{"compound": "ZnCuIrLa", "space_group": "R3m, no. 160", "method": "r²SCAN", "formation energy [eV atom⁻¹]": -0.44}
{"compound": "PdW4Si5", "space_group": "P4/mmm, no. 123", "method": "PET-MAD-S 1.6 (machine-learned potential)", "formation energy [eV atom⁻¹]": -0.03}
{"compound": "Cu2Ni3Co", "space_group": "P2/m, no. 10", "method": "HSE", "remark": "doubtful", "formation energy [eV atom⁻¹]": -0.05}
{"compound": "GaIr3La2", "space_group": "R-3m, no. 166", "method": "GGA-PBEsol", "formation energy [eV atom⁻¹]": -0.72}
{"compound": "AlGaIn2P4", "space_group": "Amm2, no. 38", "method": "GGA-PBEsol", "formation energy [eV atom⁻¹]": -0.33}
{"compound": "GaAuHf", "space_group": "P-6m2, no. 187", "method": "PET-OMat-S (machine-learned potential)", "remark": "doubtful: the cell's symmetry or starting geometry may have kept it from a lower structure", "formation energy [eV atom⁻¹]": -0.52}
{"compound": "InKO2", "space_group": "P63/mmc, no. 194", "method": "r²SCAN", "formation energy [eV atom⁻¹]": -1.81}
{"compound": "In3AlBi4", "space_group": "R3m", "method": "PET-OMAD-S (machine-learned potential)", "formation energy [eV atom⁻¹]": 0.07}
{"compound": "Na2TeO4", "space_group": "I4/mmm", "method": "RPA@r²SCAN", "formation energy [eV atom⁻¹]": -1.53, "expt.": "Na2TeO4 (phase not stated): formation enthalpy -313 kcal/mol (298 K)"}
{"compound": "NiCo2Si6", "space_group": "P-3m1, no. 164", "method": "LDA", "formation energy [eV atom⁻¹]": -0.60}
{"compound": "CdCa2C3N6", "space_group": "C2/m, no. 12", "method": "AM05", "formation energy [eV atom⁻¹]": -0.61}
{"compound": "Mo2W2ZrC5", "space_group": "P3m1, no. 156", "method": "HSE", "remark": "doubtful: it includes the strain energy of another functional's geometry", "formation energy [eV atom⁻¹]": -0.14}